Computed values

palmierite-type Ba₃V₂O₈, temperature: 600, mass of: Ba, mass: 24.3 by Boltzmann equation in r2SCAN+U, with Ba's mass set to 24.3 -> mean relative phonon linewidth at 600 K (BTE, r2SCAN+U, one element's mass changed) 16.72 %